According to r2SCAN, Ag3TiF9 (space group Cc) has a distance to the next valence band of its spin of 0.00 eV.
According to r2SCAN, KCoZrS3 (space group Cmcm) has a distance to the next valence band of its spin of 0.08 eV.
According to r2SCAN+U, RaV(PO4)2 (space group C2/m) has a distance to the next valence band of its spin of 0.73 eV.
According to r2SCAN+rVV10, KNa2NpCl6 (space group R3) has a distance to the next valence band of its spin of 0.11 eV and a distance to the valence top of the other spin of 2.82 eV.